{"compound": "reaction AlH2(acac)* → AlH2* + acac* on Al-terminated θ-CuAl2(001)", "system": "acac: acetylacetonate", "method": "harmonic transition-state theory on RPBE//rev-vdW-DF2", "remark": "DFT didn't follow the whole path", "log10 of the reaction probability per collision from the gas (300 °C)": -7.6}
{"compound": "hydrogen-covered silicon (001)-2×1 surface containing rebonded SB steps", "system": "reaction PH3(g) + H* → PH2* + H2(g) (exchange with a surface group; the two bonds swap partners) at a surface Si atom that is rebonded to a step, A = 4.73 nm² per surface cell", "method": "ωB97M-V//r2SCAN+rVV10", "remark": "not checked against measurements", "activation barrier (from the adsorbed state) [eV]": 2.64, "transition-state energy (relative to the separated reactants) [eV]": 2.31, "reverse barrier (from the adsorbed products) [eV]": 2.58, "overall barrier (largest rise from any state to a later one, desorption included) [eV]": 2.64}
{"compound": "atomic iodine on the aluminum-terminated (110) face of γ-TiAl", "method": "rev-vdW-DF2", "remark": "this method missed its lab check on binding energies", "harmonic free energy of adsorption at 10 Pa (200 °C) [eV]": -1.61, "harmonic free energy of adsorption at 10 Pa (300 °C) [eV]": -1.41, "harmonic free energy of adsorption at 10 Pa (400 °C) [eV]": -1.21}
{"compound": "the gas-phase dissociative electron attachment e⁻ + CBrI2 → CI2⁻ + Br", "method": "CCSD(T)//ωB97X-D3(BJ)", "remark": "not checked against measurements", "thermochemical threshold energy at 0 K [eV]": 0.18}